{"formula": "orthorhombic Sr3Ni2O5", "sg": "Immm", "xc": "r²SCAN", "V/N [Å³/atom]": 13.6}
{"formula": "rhombohedral lead titanium oxide (PbTiO3)", "sg": "R-3", "xc": "HSE06, with r2SCAN's spin-orbit correction", "calculated cell absorber Eg [eV]": 2.88}
{"formula": "monoclinic GeV3O9", "sg": "Cc", "xc": "r2SCAN+U", "K0 [GPa]": 39}
{"formula": "rhombohedral Sc3ZrIr3", "sg": "R-3", "case": "non-spin-polarized", "xc": "r²SCAN", "formation energy from the elements [eV atom⁻¹]": -0.90}
{"formula": "tetragonal CaPbTe2", "sg": "P4/mmm", "xc": "diffusion Monte Carlo on cohesion (with LDA's fixed nodes)", "cohesive energy E_coh from diffusion quantum Monte Carlo [eV atom⁻¹]": 3.64}
{"formula": "Mg2Ge3O8", "sg": "C2/m", "xc": "r²SCAN", "K0 [GPa]": 162}
{"formula": "HfZrSeS5", "sg": "Pm", "xc": "r²SCAN", "formation energy from the elements [eV atom⁻¹]": -1.37}
{"formula": "CaAg2SnS4", "sg": "I-42m", "case": "(001) surface", "xc": "r2SCAN+rVV10", "remark": "may be polar", "specific surface energy [J m-2]": 0.94}
{"formula": "rhombohedral Ca3Mg2Ni13", "sg": "R-3m", "case": "(10-11) face", "xc": "r²SCAN", "specific surface energy [J m-2]": 1.57}
{"formula": "tetragonal silver indium disulfide", "experimental value": "band gap = 1.9 eV (chalcopyrite)", "xc": "DD-r2SCANH with spin-orbit coupling", "calculated energy gap [eV]": 1.73}
{"formula": "hexagonal Ba4Bi2O9", "sg": "P63/mmc", "case": "(10-14) face", "xc": "r²SCAN", "remark": "perhaps lowered by a distortion", "specific surface energy [J m-2]": 0.58}
{"formula": "orthorhombic ZnBeGe2N4", "sg": "Pmn21", "xc": "r²SCAN", "K0 [GPa]": 199}